DFT results

SevenNet-0 (machine-learned potential) predicts that the (010) surface of PdAu4Al [Amm2, #38] (8.0 Å thick film) has a specific surface energy of 0.89 J m-2.

SevenNet-l3i5 (machine-learned potential) predicts that the (10-10) surface of Mg3La3Pd2In [P-62m, #189] (19.6 Å thick film) has a specific surface energy of 0.57 J m-2.

WC predicts that the (001) surface of Ta2W [I4/mmm, #139] (19.5 Å thick film) (remark: doubtful: it includes the strain energy of another functional's geometry) has a specific surface energy of 2.94 J m-2.

SevenNet-0 (machine-learned potential) gives the (11-20) surface of Co2Ni2InSb [P-6m2, #187] (8.5 Å thick film) (remark: not the ground state) a specific surface energy of 0.82 J m-2.

PET-OMat-S (machine-learned potential) predicts that the (11-20) surface of HfNbCS [P-6m2, #187] (6.6 Å thick film) has a specific surface energy of 2.01 J m-2.

EAM (force field) predicts that the (001) surface of FePd3Cu [Cmcm] (3.9 Å film) has a specific surface energy of 1.70 J m-2.

HSE06 predicts that the (010) surface of wurtzite-derived CdGeN2 (13.7 Å thick film) has a specific surface energy of 1.56 J m-2.

PBEsol predicts that the (110) surface of WPt5Zn4 [P4/mmm] (3.9 Å film) has a specific surface energy of 2.11 J m-2.

MS-PBEl predicts that the (010) surface of TiWB2 [Pmc2_1, #26] (4.5 Å thick film) (remark: doubtful: it includes the strain energy of another functional's geometry) has a specific surface energy of 3.96 J m-2.

r2SCAN predicts that the (100) surface of BaGa2Si2 [Cmcm, #63] (6.4 Å thick film) has a specific surface energy of 0.79 J m-2.

SOGGA gives the (101) surface of Ti3CoPd2 [P4/mmm, #123] (10.8 Å thick film) (remark: doubtful: it includes the strain energy of another functional's geometry) a specific surface energy of 2.53 J m-2.

PET-OMat-S (machine-learned potential) predicts that the (11-20) surface of PdCoO2 delafossite (4.2 Å thick film) has a specific surface energy of 1.26 J m-2.